First-principles data

B1 Ga4 Ni12 [Im-3m], (111) surface
functional: r²SCAN
remark: on the B side of (111), O next to B, H to Ni
E_ads(dissociated H2O, adjacent fragments, r2SCAN): -2.63 eV

Rh1 Se2 [Pnma]
functional: r²SCAN
computed E_gap: 0.00 eV
measured: optical gap 0.6 eV (IrSe2 structure, polycrystal, n-type)